First-principles data

When the (110) surface of Li2MgTl in Fm-3m (9.4 Å film) is calculated with DFT (PBE) (remark: doubtful: it includes the strain energy of another functional's geometry), the surface energy is 0.6 J/m².
We ran PET-OMat-S+D3(BJ) (machine-learned potential) on Cd6Te5Se (10-10) in P31m, no. 157 (6.9 Å film) and found that its surface energy is 0.3 J/m².
We ran SevenNet-0 (machine-learned potential) on the (110) surface of NiCuAl2 in P4/mmm (8.3 Å film) and found that its surface energy is 1.0 J/m².
We ran DFT-LDA on half-Heusler MgCuSn (1 1 0) (6.6 Å film) (remark: doubtful: it includes the strain energy of another functional's geometry) and found that its surface energy is 1.1 J/m².
We ran DFT (PBE) on HfCoNiSi2 (1 0 0) in I-4m2, no. 119 (3.7 Å film) and found that its surface energy is 2.1 J/m².
When the (110) surface of GaAs (F-43m) is measured, the surface energy is 0.73 J/m² (single crystal, (110) face, indentation bend fracture). When the (110) surface of zinc-blende GaAs in F-43m (18.4 Å film) is calculated with PET-MAD-S 1.6 (machine-learned potential), the surface energy is 0.7 J/m².
We ran r2SCAN meta-GGA on ordered GaP0.5As0.5 (11-20) in R3m, no. 160 (3.9 Å film) (remark: doubtful: it includes the strain energy of another functional's geometry) and found that its surface energy is 0.6 J/m².
We ran r2SCAN meta-GGA on Sb2BiBrI2 (1 0 0) in P21, no. 4 (8.7 Å film) and found that its surface energy is 0.0 J/m².
When the (11-20) surface of Sn3CGe2 in P3m1 (6.2 Å film) is calculated with PBE+rVV10L (remark: doubtful: it includes the strain energy of another functional's geometry), the surface energy is 0.4 J/m².
We ran DFT-LDA on C54 TiSi2 (0 1 0) (8.1 Å film) and found that its surface energy is 2.3 J/m².
We ran DFT (PBEsol) on NiPt (10-10) in R-3m, no. 166 (4.6 Å film) (remark: doubtful: it includes the strain energy of another functional's geometry) and found that its surface energy is 2.6 J/m².
When ordered Hf0.5Ti0.5Si2 (0 1 0) in Amm2, no. 38 (3.6 Å film) is calculated with PET-MAD-S 1.6 (machine-learned potential), the surface energy is 2.0 J/m².
We ran DFT (PBEsol) on Pt3Hg (1 1 1) in Pm-3m, no. 221 (11.5 Å film) and found that its surface energy is 1.3 J/m².
When Ge3STe2 (0 1 0) in Cm, no. 8 (8.1 Å film) is calculated with DFT (PBE) (remark: doubtful: it includes the strain energy of another functional's geometry), the surface energy is 0.2 J/m².
We ran r2SCAN meta-GGA on B1 CsI (0 0 1) (11.4 Å film) (remark: doubtful: it includes the strain energy of another functional's geometry) and found that its surface energy is 0.1 J/m².
We ran DFT (PBEsol) on SrPd2BiP (1 1 0) in I4mm, no. 107 (8.9 Å film) (remark: doubtful: the cells may differ in a second way, such as a distortion that only some of them made, so their differences needn't come from the stated change) and found that its surface energy is 0.7 J/m².